First-principles data

harmonic transition-state theory on r²SCAN+rVV10//rev-vdW-DF2 run on (CH3)2NNH2* dissociation into N(CH3)2* and NH2* on F-precovered Ru(0001) (11.8 F/nm²), 1.02 nm² cell (remark: the same calculation in rev-vdW-DF2 missed its lab check on clean surfaces' barriers; the barrier may be too high, as the path starts above the reactants' lowest state; any barrier to entering the layer is left out; may be too fast, as any rise to the separated fragments isn't counted) finished: log10 of the reactive uptake coefficient at 300 °C, excluding site blocking by the layer = 0.0